Calculated properties

Calculations on Li6Cu9(PO4)8 (P-1, triclinic) with r2SCAN+U yield an energy of formation of -2.02 eV per atom.